Calculated properties

Calculations on Sc2GeTe (P63/mmc) with revTPSS yield a formation energy of -1.14 eV/atom. Calculations on Na2CdOTe (P4/mmm) with SevenNet-0 (machine-learned potential) yield a formation energy of -0.96 eV/atom. Calculations on Cd2Mg5Se7 (R3m) with DFT (PBEsol) yield a formation energy of -1.03 eV/atom. With DFT (r2SCAN), we obtain for Cs2Ag2HfSeS3 (P1) a formation energy of -1.23 eV/atom.